a fit to the RPA's screening (on r²SCAN's bands) run on ZnBe2Te3 (space group Imm2) finished: inverse range of the dielectric screening = 1.21 Å⁻¹
a fit to the RPA's screening (on r²SCAN's bands) run on ordered Mg0.25Zn0.75Se (space group I-42m) finished: inverse range of the dielectric screening = 1.20 Å⁻¹
a fit to the RPA's screening (on r²SCAN's bands) run on Hg2SiTe4 (space group I-4) finished: inverse range of the dielectric screening = 1.16 Å⁻¹
a fit to the RPA's screening (on r²SCAN's bands) run on TmGaO3 (space group P6_3cm) finished: inverse range of the dielectric screening = 1.43 Å⁻¹
a fit to the RPA's screening (on r²SCAN's bands) run on AgCuZnSiTe4 (space group I-4) finished: inverse range of the dielectric screening = 1.18 Å⁻¹
a fit to the RPA's screening (on r²SCAN's bands) run on CaSn2O5 (space group Pbam) finished: inverse range of the dielectric screening = 1.40 Å⁻¹
a fit to the RPA's screening (on r²SCAN's bands) run on In2Ga3As3S3 (space group Pmm2) finished: inverse range of the dielectric screening = 1.17 Å⁻¹
a fit to the RPA's screening (on r²SCAN's bands) run on rhombohedral yttrium oxide fluoride finished: inverse range of the dielectric screening = 1.46 Å⁻¹
a fit to the RPA's screening (on r²SCAN's bands) run on sillenite Bi12TiO20 finished: inverse range of the dielectric screening = 1.30 Å⁻¹
a fit to the RPA's screening (on r²SCAN's bands) run on Al2Te4O11 (space group P2_1/c) finished: inverse range of the dielectric screening = 1.33 Å⁻¹
a fit to the RPA's screening (on r²SCAN's bands) run on Zn4BeS5 (space group I-4m2) finished: inverse range of the dielectric screening = 1.29 Å⁻¹
a fit to the RPA's screening (on r²SCAN's bands) run on Li3GaSiO5 (space group Pna2_1) finished: inverse range of the dielectric screening = 1.39 Å⁻¹